DFT results

Task: estimate the r²SCAN+U result for Ca2Cr2O7 (C2/m).
Answer: formation energy -2.47 eV/atom

Task: estimate the r²SCAN result for tetragonal Ba₂MgPd₄Ga₃ intermetallic (P4̄m2).
Answer: formation energy -0.68 eV/atom

Q: What does r²SCAN give for orthorhombic LaNiHf₂N₄ (lanthanum nickel hafnium nitride) (Cmcm)?
A: The formation energy is -1.52 eV/atom.

Task: estimate the r²SCAN+rVV10 result for monoclinic C₆H₄IN₃ (P2₁/c).
Answer: formation energy 0.17 eV/atom

Q: What does r²SCAN give for orthorhombic Tm₂S₃ (thulium sulfide) (Pnma)?
A: The formation energy is -2.38 eV/atom.

Task: estimate the r²SCAN result for cubic Ti₄Ir₂N (titanium iridium nitride) (Fd3̄m).
Answer: formation energy -1.19 eV/atom

Task: estimate the r²SCAN+rVV10 result for InSnBr2F (P21/m).
Answer: formation energy -1.25 eV/atom

Q: What does r²SCAN give for tetragonal YIr₂Ga₂ intermetallic (I4/mmm)?
A: The formation energy is -0.80 eV/atom.

Q: What does r²SCAN+rVV10 give for K2SnTa6Br18 (R-3)?
A: The formation energy is -1.16 eV/atom.

Task: estimate the r²SCAN+rVV10 result for triclinic Pr₇C₃Br₁₀ (P1̄).
Answer: formation energy -1.70 eV/atom

Task: estimate the r²SCAN result for monoclinic Mg₈Cu₂Al₄Si₇ (magnesium copper aluminum silicide) (Pm).
Answer: formation energy -0.04 eV/atom

Task: estimate the r²SCAN result for tetragonal MgGaRhO₄ (magnesium gallium rhodium oxide) (P4₁22).
Answer: formation energy -1.95 eV/atom